K₂LiMnH₆ in P3̄m1 was studied in DFT-LDA, where its C44 equals 4.97 GPa, its max. atomic spin moment ms equals 1.640 μ_B, its isotropic Poisson ratio (VRH) equals 0.253, its polycrystalline longitudinal elastic wave velocity vl equals 4.258 km/s, its transverse sound velocity vt of the polycrystalline aggregate equals 2.448 km/s and its θD from the mean sound velocity equals 349.9 K. CaFeNiSi₂ in I4̄m2 was studied in MACE-MPA-0 (machine-learned potential), where its C44 equals 70.41 GPa, its isotropic Poisson ratio (VRH) equals 0.238, its polycrystalline longitudinal elastic wave velocity vl equals 6.486 km/s, its transverse sound velocity vt of the polycrystalline aggregate equals 3.802 km/s and its θD from the mean sound velocity equals 504.1 K. Within GFN1-xTB (tight binding), Pb₄MgSeTe₄ in I4/mmm is found to have a C44 of 13.75 GPa, an isotropic Poisson ratio (VRH) of 0.289, a polycrystalline longitudinal elastic wave velocity vl of 4.082 km/s, a transverse sound velocity vt of the polycrystalline aggregate of 2.225 km/s and a θD from the mean sound velocity of 241.8 K. Within DFT (PBEsol), CaZn in Pm3̄m is found to have a C44 of 32.77 GPa, an isotropic Poisson ratio (VRH) of 0.235, a polycrystalline longitudinal elastic wave velocity vl of 4.347 km/s, a transverse sound velocity vt of the polycrystalline aggregate of 2.558 km/s and a θD from the mean sound velocity of 294.4 K. Within r2SCAN meta-GGA, Ga₆P₂AsSb₃ in P3m1 (in the unit cell of Al₆P₂AsSb₃) is found to have a C44 of 32.43 GPa, an isotropic Poisson ratio (VRH) of 0.228, a polycrystalline longitudinal elastic wave velocity vl of 4.724 km/s, a transverse sound velocity vt of the polycrystalline aggregate of 2.803 km/s and a θD from the mean sound velocity of 315.2 K. Within EAM (force field), Fe₂Pt₃Ni₂ in R3m is found to have a C44 of 49.83 GPa, an isotropic Poisson ratio (VRH) of 0.371, a polycrystalline longitudinal elastic wave velocity vl of 4.114 km/s, a transverse sound velocity vt of the polycrystalline aggregate of 1.863 km/s and a θD from the mean sound velocity of 267.7 K. Sc₅Bi₄S in I4/mmm was studied in SevenNet-0 (machine-learned potential), where its C44 equals 10.86 GPa and its isotropic Poisson ratio (VRH) equals 0.370. Within MACE-MPA-0 (machine-learned potential), Hf₃FeRh₂ in P4/mmm is found to have a C44 of 53.06 GPa, an isotropic Poisson ratio (VRH) of 0.366, a polycrystalline longitudinal elastic wave velocity vl of 4.090 km/s, a transverse sound velocity vt of the polycrystalline aggregate of 1.882 km/s and a θD from the mean sound velocity of 246.7 K. CrAs₂ in P6̄m2 was studied in DFT (PBEsol), where its C44 equals 58.94 GPa, its isotropic Poisson ratio (VRH) equals 0.293, its polycrystalline longitudinal elastic wave velocity vl equals 5.220 km/s, its transverse sound velocity vt of the polycrystalline aggregate equals 2.822 km/s and its θD from the mean sound velocity equals 366.6 K. Na₃CrI₆ in P3̄1c was studied in DFT (PBEsol), where its C44 equals 5.72 GPa, its max. atomic spin moment ms equals 2.947 μ_B, its isotropic Poisson ratio (VRH) equals 0.347, its polycrystalline longitudinal elastic wave velocity vl equals 2.210 km/s, its transverse sound velocity vt of the polycrystalline aggregate equals 1.069 km/s and its θD from the mean sound velocity equals 108.9 K. Within PET-OMAD-S (machine-learned potential), Sc₂InSe in R3m is found to have a C44 of 48.08 GPa, an isotropic Poisson ratio (VRH) of 0.278, a polycrystalline longitudinal elastic wave velocity vl of 4.747 km/s, a transverse sound velocity vt of the polycrystalline aggregate of 2.634 km/s and a θD from the mean sound velocity of 312.9 K. Within HSE06 hybrid DFT, ordered W₀.₆₂₅Mo₀.₃₇₅ in P4/mmm is found to have a C44 of 142.2 GPa, an isotropic Poisson ratio (VRH) of 0.283, a polycrystalline longitudinal elastic wave velocity vl of 5.771 km/s, a transverse sound velocity vt of the polycrystalline aggregate of 3.176 km/s and a θD from the mean sound velocity of 421.4 K. In₃Al₃P₄As₂ in P3m1 was studied in GFN1-xTB (tight binding), where its C44 equals 21.93 GPa, its isotropic Poisson ratio (VRH) equals 0.343, its empirical Vickers hardness estimate equals 3.479 GPa, its polycrystalline longitudinal elastic wave velocity vl equals 4.859 km/s, its transverse sound velocity vt of the polycrystalline aggregate equals 2.377 km/s and its θD from the mean sound velocity equals 276.6 K. KYNiCl₆ in P312 was studied in PET-OMat-S (machine-learned potential), where its C44 equals 6.39 GPa, its isotropic Poisson ratio (VRH) equals 0.303, its polycrystalline longitudinal elastic wave velocity vl equals 3.315 km/s, its transverse sound velocity vt of the polycrystalline aggregate equals 1.762 km/s and its θD from the mean sound velocity equals 190.1 K. FeCoPd₂ in P3m1 was studied in EAM (force field), where its C44 equals 46.42 GPa, its isotropic Poisson ratio (VRH) equals 0.361, its polycrystalline longitudinal elastic wave velocity vl equals 4.896 km/s, its transverse sound velocity vt of the polycrystalline aggregate equals 2.280 km/s and its θD from the mean sound velocity equals 323.2 K. ordered Ni₂CuIn₀.₅Ga₀.₅ in I4/mmm was studied in PET-OMat-S (machine-learned potential), where its C44 equals 96.72 GPa, its isotropic Poisson ratio (VRH) equals 0.308, its polycrystalline longitudinal elastic wave velocity vl equals 5.215 km/s, its transverse sound velocity vt of the polycrystalline aggregate equals 2.746 km/s and its θD from the mean sound velocity equals 393.6 K. AgCu2Sn4 in R-3m was studied in PET-OMat-S (machine-learned potential), where its C44 equals 22.71 GPa, its isotropic Poisson ratio (VRH) equals 0.365, its polycrystalline longitudinal elastic wave velocity vl equals 3.312 km/s, its transverse sound velocity vt of the polycrystalline aggregate equals 1.528 km/s and its θD from the mean sound velocity equals 182.7 K. Fe2CrCSn in P4/mmm was studied in HSE06 hybrid DFT (remark: doubtful), where its C44 equals 37.41 GPa and its isotropic Poisson ratio (VRH) equals 0.310. Within vdW-DF3-opt1, BaPbI in R3̄m is found to have a C44 of 10.50 GPa and an isotropic Poisson ratio (VRH) of 0.311. CuAg₄Zn₄ in I4/mmm was studied in MACE-MPA-0 (machine-learned potential), where its C44 equals 44.33 GPa, its isotropic Poisson ratio (VRH) equals 0.361, its polycrystalline longitudinal elastic wave velocity vl equals 3.675 km/s, its transverse sound velocity vt of the polycrystalline aggregate equals 1.714 km/s and its θD from the mean sound velocity equals 229.7 K. Within MACE-MPA-0 (machine-learned potential), MgZrCoRh in P4̄2m (in the unit cell of MgZrRuRh) is found to have a C44 of 52.06 GPa, an isotropic Poisson ratio (VRH) of 0.296, a polycrystalline longitudinal elastic wave velocity vl of 4.843 km/s, a transverse sound velocity vt of the polycrystalline aggregate of 2.609 km/s and a θD from the mean sound velocity of 341.5 K. Ba₂CuFeO₃S in P4/nmm was studied in MACE-MPA-0 (machine-learned potential), where its C44 equals 42.04 GPa, its isotropic Poisson ratio (VRH) equals 0.290, its polycrystalline longitudinal elastic wave velocity vl equals 4.872 km/s, its transverse sound velocity vt of the polycrystalline aggregate equals 2.650 km/s and its θD from the mean sound velocity equals 342.9 K. Within r2SCAN meta-GGA, Hf₄MnPd₃ in P4/mmm (in the unit cell of Ti₄MnPd₃) is found to have a C44 of 105.6 GPa. B2 NiHf in Pm-3m was studied in DFT-LDA, where its C44 equals 46.94 GPa, its isotropic Poisson ratio (VRH) equals 0.389, its polycrystalline longitudinal elastic wave velocity vl equals 4.214 km/s, its transverse sound velocity vt of the polycrystalline aggregate equals 1.794 km/s and its θD from the mean sound velocity equals 244.8 K. W4CoP in P4/mcc was studied in PET-OMat-S (machine-learned potential), where its C44 equals 89.84 GPa, its isotropic Poisson ratio (VRH) equals 0.341, its polycrystalline longitudinal elastic wave velocity vl equals 5.051 km/s, its transverse sound velocity vt of the polycrystalline aggregate equals 2.481 km/s and its θD from the mean sound velocity equals 342.5 K. Within DFT-LDA, Cr₃Ir in Pm3̄m is found to have a C44 of 176.8 GPa, an isotropic Poisson ratio (VRH) of 0.329, a polycrystalline longitudinal elastic wave velocity vl of 6.456 km/s, a transverse sound velocity vt of the polycrystalline aggregate of 3.259 km/s and a θD from the mean sound velocity of 477.6 K. In the lab, Cr3Ir (A15, Pm-3n) shows a Debye temperature of 449 K. Hf2FeIr2CoGa2 in P-4m2 was studied in MACE-MPA-0 (machine-learned potential), where its C44 equals 103.1 GPa, its isotropic Poisson ratio (VRH) equals 0.344, its polycrystalline longitudinal elastic wave velocity vl equals 4.539 km/s, its transverse sound velocity vt of the polycrystalline aggregate equals 2.215 km/s and its θD from the mean sound velocity equals 301.3 K. Within DFT (PBEsol), Cu in Fm3̄m is found to have a C44 of 91.71 GPa, an isotropic Poisson ratio (VRH) of 0.341, a polycrystalline longitudinal elastic wave velocity vl of 5.111 km/s, a transverse sound velocity vt of the polycrystalline aggregate of 2.511 km/s and a θD from the mean sound velocity of 373.4 K. In the lab, it shows a C44 of 75.4 GPa (single crystal, 298 K, adiabatic), a Poisson's ratio of 0.343 (rolled), a longitudinal speed of sound of 4.6 km/s (commercially pure copper M2), a transverse speed of sound of 2.27 km/s (298 K) and a Debye temperature of 320 K (calorimetric). LiMgPtPb in F-43m was studied in r2SCAN meta-GGA, where its C44 equals 52.47 GPa, its isotropic Poisson ratio (VRH) equals 0.334, its polycrystalline longitudinal elastic wave velocity vl equals 3.477 km/s, its transverse sound velocity vt of the polycrystalline aggregate equals 1.735 km/s and its θD from the mean sound velocity equals 221.7 K. Hf₄MgGaN₂ in P6̄m2 was studied in PET-OMat-S (machine-learned potential), where its C44 equals 59.23 GPa, its isotropic Poisson ratio (VRH) equals 0.260, its polycrystalline longitudinal elastic wave velocity vl equals 4.556 km/s, its transverse sound velocity vt of the polycrystalline aggregate equals 2.596 km/s and its θD from the mean sound velocity equals 337.7 K. CaNi₂AlSi in I4̄m2 was studied in MACE-MPA-0 (machine-learned potential), where its C44 equals 52.10 GPa, its isotropic Poisson ratio (VRH) equals 0.305, its polycrystalline longitudinal elastic wave velocity vl equals 5.435 km/s, its transverse sound velocity vt of the polycrystalline aggregate equals 2.879 km/s and its θD from the mean sound velocity equals 379.2 K. Within SevenNet-l3i5 (machine-learned potential), Mg2CuAl in P63/mmc is found to have a C44 of 22.71 GPa, an isotropic Poisson ratio (VRH) of 0.343, a polycrystalline longitudinal elastic wave velocity vl of 5.406 km/s, a transverse sound velocity vt of the polycrystalline aggregate of 2.646 km/s and a θD from the mean sound velocity of 340.8 K.